At the HISS level, an O vacancy near the interface of amorphous Al2O3 on amorphous InGa3Zn2O8 (4.0 Å into the amorphous InGa3Zn2O8 from interface 1, at a site bonded to 2 Ga + 1 In) (remark: one site in one model; shallow levels aren't counted; a nearby site is lower; a lower state of another sort isn't counted; a lower structure may be missing) shows a stable charge with the Fermi level at the VBM of amorphous InGa3Zn2O8 of 2 e and a stable charge with the Fermi level at the CBM of amorphous InGa3Zn2O8 of 0.00 e.
At the TASK level, O-deficient site (V_O) with added H close to the a-HfO2/a-InGa3Zn2O8 interface (2.5 Å into the a-InGa3Zn2O8 from interface 1) (remark: one site in one model; shallow levels aren't counted; the passivant doesn't stay bonded at the defect; includes a wider rearrangement of the stack) shows a stable charge with the Fermi level at the VBM of amorphous InGa3Zn2O8 of 3 e and a stable charge with the Fermi level at the CBM of amorphous InGa3Zn2O8 of 1 e.